DFT results

formula; symmetry; case; theory; result
rhombohedral Mo3SBr3; R-3; -; r²SCAN; theoretical E_g (direct) 0.34 eV
hexagonal Al5C3N; P63/mmc; -; r2SCAN+rVV10; heat of formation -0.50 eV per atom
C40 TiSi2(0001) slab; P6222; -; r²SCAN; γ_surf 1.88 J/m2
triclinic Al6WO12; P-1; temperature: 300; Boltzmann equation in r2SCAN; "mean κ_lat at T = 300 K obtained by solving the phonon Boltzmann equation with r2SCAN force constants 8.92 W m⁻¹ K⁻¹; smallest principal value of the lattice thermal conductivity tensor at 300 K calculated with the r²SCAN functional 5.70 W m⁻¹ K⁻¹; max/min LTC anisotropy at 300 K (DFT-r2SCAN + BTE) 2.20; mean relative spectral width of the phonon modes at 300 K from Boltzmann transport theory at the r²SCAN level 1.35 %; relative coherence contribution to the lattice thermal conductivity at 300 K (BTE, r2SCAN) 9.85 %"
hexagonal Hf2CPo; P63/mmc; -; GGA-PBEsol; bulk modulus B_0 142 GPa
monoclinic Sc3TiRh4AsTe3; Pm; -; r2SCAN, with independent particles; "extinction coefficient κ of the film at a wavelength of 365 nm 2.39; thin-film refractive index (n) at λ = 365 nm 2.50"
monoclinic Ag6Al7O12; C2/m; -; r²SCAN; "modulus of rigidity 46.3 GPa; Young's modulus E 126 GPa"
rhombohedral KLuMg6S8; R-3m; -; HSE06; V/N 23.4 Å^3/atom